Simulation summary

At the r2SCAN+D4 level, K6Au2IBr3 in C2 shows a calculated band gap of 3.71 eV.

At the HSE level, trigonal CdHg5S4Te2 in No. 156 (+2% uniaxial strain along [11-20]) shows a calculated band gap of 0.00 eV.

According to HSE, cubic Ni3PdSi8 in No. 221 has a calculated band gap of 0.00 eV.

At the ωB97X level, tetragonal Pb4SSe2Te in No. 123 (+0.5% biaxial strain in the (001) plane) shows a calculated band gap of 4.28 eV.

At the r²SCAN level, Nb2VMo in P4/mmm shows a calculated band gap of 0.00 eV.

According to TASK, tetragonal Cu2GaAlSe4 in No. 82 (+3.6% shear strain between [110] and [001]) has a calculated band gap of 1.54 eV. In the lab, unstrained CuAl0.5Ga0.5Se2 (alloy) shows a band gap of 2.21 eV (single crystal, 10 K, from A exciton series, wavelength-modulated reflectivity).

At the r2SCAN+SOC level, V5Mo3 in P4/mmm (on the lattice of Ta5Mo3) shows a calculated band gap of 0.00 eV.

According to HSE, trigonal InGa5As6 in No. 157 (-1.5% uniaxial strain along [11-20]) has a calculated band gap of 0.98 eV.